Compound & Space group & System & Functional & Remark & Result \\
\hline
monoclinic HfO₂ & P2₁/c & point defect As(O), O sublattice position coordinated by 3 Hf atoms, mean separation 2.08 Å, total spin magnetization 0 μB (charge state +3), 1 μB (charge state +2), metastable state of the +3 defect & HISS & it has rearranged away from the named sites; one charge is never the lowest (negative U); such values missed their lab check & vertical emission energy if radiative (electron capture at charge +3) 1.46 eV; vertical photoionization energy (electron release from charge +2) 5.04 eV \\
beta-Si₃N₄ & - & v(N)-Si(N) associate, on N bonded to 3 Si at 1.73 Å on average and N bonded to 3 Si at 1.74 Å on average, magnetization 1 μB per cell at charge +3 and 0 μB per cell at charge +2 & HSE06 & the pair isn't bound at some charges; such energies were too low in their lab check & vertical emission energy if radiative (electron capture at charge +3) 4.97 eV; vertical photoionization energy (hole release from charge +3) 0.80 eV \\